compound, space group, functional, B_0 [GPa]
La2CuGe, Fm-3m, SevenNet-l3i5 (machine-learned potential), 60
InAl7N5As2P, Pm, MACE-MPA-0 (machine-learned potential), 124
Fe4Al3GaGe4, I4mm, SevenNet-l3i5 (machine-learned potential), 129
MgHgS2, P-4m2, PET-OMat-S (machine-learned potential), 52